Calculated properties

Within HSE06 hybrid DFT, the (100) surface plane of Cd2TeSe (P-4m2) (terminated by CdSe over CdTe, from the bulk band edges) is found to have an electron affinity χ of 4.50 eV.
Within HSE06 hybrid DFT, the (110) surface plane of Y7ScO12 (C2/c) (terminated by YO3 over Y2O3, from the bulk band edges) is found to have an electron affinity χ of 0.19 eV.
Within r2SCAN+rVV10, the (100) surface plane of Ca5Sn2As6 (Pbam) (terminated by a half layer of Ca over As, from the bulk band edges) is found to have an electron affinity χ of 2.71 eV.
Within HSE06 hybrid DFT, the (010) surface plane of SnGe3Te4 (Pmn21) (terminated by 2 Ge over SnTe4, from the bulk band edges) is found to have an electron affinity χ of 3.56 eV.